Calculated properties

In experiments on Ga0.25Al0.75As (alloy, F-43m), the band gap is 2.0 eV (300 K, indirect, Schottky barrier photoresponse).
Task: estimate the PBEsol+D3(BJ) result for Al3As4Ga (Amm2, No. 38).
Answer: computed band gap 1.17 eV

Task: estimate the GFN1-xTB (tight binding) result for GeSi3Sn2 (I-4m2, No. 119) (remark: without LO-TO splitting).
Answer: highest phonon wavenumber at q = 0 (without LO–TO splitting) 370 cm^-1

Q: What does PET-MAD-S 1.6 (machine-learned potential) give for F4LiRh (Cmmm, No. 65) (+2.4% uniaxial strain along [010])?
A: The E(ε) − E(0) is 0.774 meV/atom and the tension-positive uniaxial stress is 0.873 GPa.

Task: estimate the PET-OMAD-S (machine-learned potential) result for HgSSeZn (R3m, No. 160) (-1.5% biaxial strain in the (0001) plane, other dimensions held) (remark: without LO-TO splitting).
Answer: highest phonon wavenumber at q = 0 (without LO–TO splitting) 305 cm^-1

Q: What does r²SCAN+D3(BJ) give for MoS2Se2V (P3m1, No. 156) (at 3 GPa) (remark: without LO-TO splitting)?
A: The highest phonon wavenumber at q = 0 (without LO–TO splitting) is 445 cm^-1.

Q: What does MS-B86bl give for GeSn (Pmna, No. 53) (+2% uniaxial strain along [010], other dimensions held)?
A: The D(E) averaged from about 0.2 eV below to about 0.2 eV above EF is 0.094 states/eV per atom.

Q: What does HSE give for PdRh3 (P-6m2, No. 187)?
A: The computed band gap is 0.00 eV.

Task: estimate the PET-OMat-S+D3(BJ) (machine-learned potential) result for Br4CsK2Rb (P2/m, No. 10).
Answer: mean atomic volume 39.8 Å3/atom

Task: estimate the DFT-LDA result for AlPtSn (F-43m, No. 216).
Answer: θD^el 245.4 K

Q: What does HSE give for Bi2KNbO6 (C2/m, No. 12)?
A: The formation energy is -1.81 eV atom⁻¹.

Q: What does HSE06+D3 give for AsCl4P3Te4 (P3m1, No. 156)?
A: The D_calc is 4.163 g/cm^3, the avg. NN distance rNN is 2.482 Å, the lattice constant a is 7.566 Å, the c lattice constant is 6.597 Å, the mean As–neighbor distance (6 nearest neighbors) is 2.708 Å and the mean P–neighbor distance (6 nearest neighbors) is 2.790 Å.

Task: estimate the HISS result for Nb5Ti (P-6m2, No. 187) (remark: doubtful: the cell and its end members may not have kept one structure).
Answer: alloy formation energy referenced to the P6/mmm phases of titanium and niobium 16.94 meV/atom